Within r2SCAN+rVV10, the etch step (*O)2SiF2 + HF(g) → (*O)SiF3 + *OH (HF breaking the Si-O back bond, with a neighbouring group of the surface as the proton's relay; once the site has reacted with 1 HF) on OH-terminated a-SiO2, 4.1 OH/nm² (at a site where one Si atom starts bonded to F at 1.57, F at 1.57, O at 1.61, O at 1.61 Å, 1.45 nm² cell) (remark: one patch of a glass that a learned potential made; one site of one small amorphous model; the surface is metastable, as it has a lower form) is found to have a zero-point correction to the activation barrier (from the adsorbed state) of 0.03 eV, a zero-point correction to the transition-state energy (relative to the separated reactants) of 0.10 eV, a zero-point correction to the adsorption energy before reaction of 0.07 eV and a zero-point correction to the reaction energy (from the separated reactants to the product) of 0.10 eV. Within PBEsol on HSE06 geometries, an O vacancy (charge +2; 0.1 Å into the amorphous In3GaZn2O8 from the interface; nearest its centre are O at 1.6 Å, O at 1.7 Å and Ga at 1.9 Å) in a stack of amorphous In3GaZn2O8 capped with amorphous Al2O3 (remark: atoms' shifts narrowly missed their lab check; one small model of the interface; includes a wider rearrangement of the stack; atoms move off their sites) is found to have an initial-state Ga 2p binding-energy shift caused by the defect (one atom 3.4 Å from the defect's centre) of 0.22 eV, an initial-state In 3d binding-energy shift caused by the defect (one atom 3.4 Å from the defect's centre) of 0.08 eV, an initial-state O 1s binding-energy shift caused by the defect (one atom 3.5 Å from the defect's centre) of 1.06 eV, an initial-state Zn 2p binding-energy shift caused by the defect (one atom 3.6 Å from the defect's centre) of 0.30 eV and an initial-state O 1s binding-energy shift caused by the defect (one atom 3.6 Å from the defect's centre) of 0.25 eV. Within LAK on r2SCAN geometries, an O atom (bonded to 1 In and 2 Ga; 4.00 Å from the defect) at interstitial H (charge +1; as a hydroxyl; nearest metals Zn at 2.5 Å, Zn at 2.5 Å, In at 2.6 Å, Zn at 2.7 Å and Ga at 3.1 Å) in amorphous InGaZnO4 (a-InGaZnO4) (remark: such values missed their lab check; a learned potential made the glass; includes a lasting rearrangement of the glass) is found to have a quadrupole coupling C_Q of ¹⁷O of 4.68 MHz. Ta(NMe2)5 adsorbed on Mo(110), with half a layer of O in threefold hollows (2×1) (coverage 0.89 per nm², intact) was studied in r2SCAN+rVV10 (remark: at best metastable, as a reacted form is lower in r2SCAN+rVV10), where its deformation energy of the surface equals 0.04 eV, its deformation energy of the adsorbate equals 0.14 eV, its interaction energy of the deformed adsorbate and surface equals -1.58 eV and its nonlocal dispersion term of the adsorption energy equals -1.04 eV. Within optB88-vdW//rev-vdW-DF2, the reaction RhO(MeCp)* → Rh(MeCp)* + O* on Rh(111) (remark: this method puts whole depositions too far uphill) is found to have a reaction energy (each species adsorbed separately) of -0.26 eV. an α-In2Se3 bilayer with inward-facing fourfold-coordinated sides along the AcBbA BcCaB → AcBbA CaAbC sliding path (at +4% biaxial strain, sites lettered from the bottom, anions in capitals) was studied in rev-vdW-DF2 (remark: the same calculation in r2SCAN+rVV10 missed its lab check; sensitive to the choice of valence shells), where its width of a shear domain wall (Frenkel-Kontorova model) equals 2.83 nm. Within r2SCAN on r2SCAN+rVV10 geometries, a surface Hf atom (bonded to 6 O, and to P of the adsorbate; 1.1 Å below the adsorbate-free surface's top heavy atom) beside intact adsorbed PH3 on clean (-111)-oriented monoclinic HfO2 surface (coverage 0.76 per nm²) is found to have a Bader charge of Hf (ground state) of 2.61 e and a Bader charge of Hf (with the core hole, counting its charge) of 2.71 e. Within harmonic transition-state theory on r2SCAN+rVV10//rev-vdW-DF2, the reaction CH* → C* + H* on Al/Sc-terminated Al3Sc(111) precovered with 14.6 N per nm² (1.16 nm² cell) (remark: the same calculation in rev-vdW-DF2 missed its lab check on clean surfaces' barriers; the surface itself rearranges; the layer rearranges into a lower form than its reference; the layer has a lower arrangement that the search missed; the barrier may be too high, as the path starts above the reactants' lowest state; counts from the reactant's rearranged layer; may include a further rebuilding of the surface) is found to have a log10 of the forward rate constant in s⁻¹ (200 °C) of -6.3, a log10 of the forward rate constant in s⁻¹ (300 °C) of -2.8 and a log10 of the forward rate constant in s⁻¹ (400 °C) of -0.4. perovskite-type SrTiO3 in which yttrium replaces 3 of the strontium atoms and aluminum replaces 3 of the titanium atoms in 8 formula units (one quasi-random cell, stress-free, space group P1, pseudocubic axes a ≤ b ≤ c) was studied in DFT-PBEsol (remark: the same calculation in PBEsol on the r2SCAN+rVV10 structure missed its lab check), where its optical permittivity along a equals 5.39, its optical permittivity along b equals 5.39 and its optical permittivity along c equals 5.32. Within DFT-HSE06, P on Al's site in α-Al2O3 in R-3c (charge -3, spin 1/2, about C1 symmetry, nucleus: O with 4 Al at 1.79 to 2.02 Å, 2.78 Å from the atom with the most spin) (remark: this charge is never the stable one) is found to have an isotropic ¹⁷O hyperfine coupling a of -25.3 MHz, an axial ¹⁷O hyperfine coupling b (A∥ = a + 2b) of -4.93 MHz, a quadrupole coupling eQVzz/h of ¹⁷O of 2.64 MHz, a field-gradient asymmetry η of 0.62, a net spin on the atom (in its Voronoi cell) of 0.035 electrons and a net s spin on the atom (in its PAW sphere) of 0.003 electrons. the reaction CpH* → (Cp)* + H* on Al-terminated γ-TiAl(110) was studied in r2SCAN+rVV10//rev-vdW-DF2 (remark: the same calculation in rev-vdW-DF2 missed its lab check; the slab's lower magnetic state isn't used), where its activation barrier from the adsorbed reactant equals 0.68 eV and its energy of the transition state relative to the gas-phase reactant equals 0.01 eV. L21 ScCu2In was studied in DFT-HSE06 (remark: not checked against measurements), where its Fermi surface area summed over both spins equals 20.5 Å⁻², its mean Fermi velocity equals 7.85 ×10⁵ m/s and its density of states at the Fermi level equals 0.301 states/(eV atom). Within DFT-HSE06, amorphous indium gallium zinc oxide (In:Ga:Zn = 2:3:1 in atomic ratio) with interstitial hydrogen (mean over sites, Fermi level at the conduction band minimum, against ½H2) (remark: a learned potential made the glass; not checked against measurements) is found to have a formation energy (charge +1) of -0.66 eV and a formation energy (charge -1, counting only the hydride at -1) of 1.02 eV. an adatom of Ag on free-standing monolayer 2H-WSe2 was studied in DFT-HSE06 (remark: such sites, shapes and spins missed their lab check), where its height of the Ag atom above the sheet's outer atomic plane (charge 0) equals 2.34 Å, its Bader charge of the Ag atom (charge 0) equals 0.12 e, its net spin moment (charge -1) equals 0.0 μB, its distance from the Ag atom to its nearest neighbour, Se (charge -1) equals 2.96 Å, its height of the Ag atom above the sheet's outer atomic plane (charge -1) equals 2.33 Å and its Bader charge of the Ag atom (charge -1) equals -0.12 e. GaCl3 adsorbate on a clean CoSi2(111) substrate ending in a Si/Co/Si trilayer (coverage 0.91 per nm², intact) was studied in r2SCAN+rVV10 (remark: not checked against measurements; partly dissociated, with a bond stretched by over 18%; counts from the monomer, though the vapour can be largely dimers; at best metastable, as a reacted form is lower in r2SCAN+rVV10), where its adsorption energy (negative if bound) equals -2.27 eV. Within RPBE, Si substituting for Ni at the coincidence interface of Si-terminated NiSi2(111) with Ti-terminated TiN(111) (one antisite atom per 0.88 nm², matched at 7:12 surface cells, rotated by 10.9°, TiN strained by -2.8% and -2.8%) (remark: not checked against measurements; an idealized interface, with no sites tried inside the TiN) is found to have a segregation energy from a substitutional site in bulk NiSi2 (negative if bound) (most stable site) of -0.86 eV. Within DFT-PBEsol, layered hexagonal (held flat) AlN with Li on 16.7% of the cation sites and V on 16.7% of the cation sites (stress-free, one quasi-random Al32Li8V8N48 cell) (remark: not checked against measurements; an electronic state is unsure) is found to have a lattice constant a of 3.322 Å and a lattice constant c of 4.135 Å. a Ge-centred dangling bond with Si₂Ge back-bonds near the SiO2/Si0.25Ge0.75(001) interface with Si0.25Ge0.75 at its own relaxed lattice constant (0.9 Å into the Si0.25Ge0.75 from interface 1, total charge 0, reaction: Ge• + H2 → Ge-H + H) was studied in r2SCAN + transition-state theory with a kT/h prefactor (remark: one path at one site in one model; the released atom ends up bonded, not free; the same calculation in HSE06 missed its lab check), where its log10 of the zero-point-corrected forward rate per second (at 125 °C) equals 5.8 and its log10 of the zero-point-corrected forward rate per second (at 400 °C) equals 9.0. Within DFT-r2SCAN, the Σ41 (540)[001] symmetric tilt grain boundary in rock-salt TiN (remark: not checked against measurements; a lower structure may exist) is found to have a work of separation of 2.88 J/m². Within r2SCAN with HSE06 band edges, a Si substitutional on O (Si_O) in ferroelectric LiTaO3 in R3c (with the pure elements as reservoirs) (remark: an unsure finite-size correction; not checked against measurements) is found to have a formation energy with Fermi level in mid gap of 0.22 eV and a most stable charge with Fermi level in mid gap of 6 e. Within transition-state theory on rev-vdW-DF2//r2SCAN+rVV10, the reaction WF4* → WF3* + F* (further dissociation; following WF6 → WF5* + F* and then WF5* → WF4* + F*; the grafted W is bonded to three Ru of the surface) on bare Ru(0001) (1.01 nm² cell) (remark: not checked against measurements) is found to have a log10 of the rate constant of crossing the barrier in s⁻¹ (100 °C) of -1.2, a log10 of the rate constant of crossing the barrier in s⁻¹ (200 °C) of 1.8, a log10 of the rate constant of crossing the barrier in s⁻¹ (300 °C) of 3.8 and a log10 of the rate constant of crossing the barrier in s⁻¹ (400 °C) of 5.2. Within HSE06+D3(BJ), an O dangling bond (backed by three Hf) with added H near the interface of amorphous HfO2 on monolayer MoS2 (2.0 Å into the amorphous HfO2 from interface 1) (remark: one site in one model; shallow levels aren't counted; a lower structure may be missing) is found to have a stable charge across the gap of monolayer MoS2 of 0.00 e. As-site S in the core of the 90° As-core Shockley partial in cubic GaAs in F-43m (Burgers vector 1/6⟨112⟩, line along ⟨110⟩, glide plane (111), core structure: glide set, with the double-period reconstruction, one defect per 16.0 Å of line) was studied in DFT-r2SCAN (remark: this method missed its lab check in Si; includes the potential of a charged line, which depends on the cell), where its binding energy to the dislocation (positive if they attract, Fermi level 0.2 eV above the valence band) equals 0.23 eV and its binding energy to the dislocation (positive if they attract, Fermi level 0.82 eV above the valence band) equals 1.88 eV. Within HSE06-D3//r2SCAN+rVV10, 1,2,4-triazole adsorbed on Si(100)-(2×1), with one Cl on each dimer atom (coverage 0.85 per nm², intact) (remark: not checked against measurements) is found to have an adsorption energy (negative if bound) of -0.28 eV.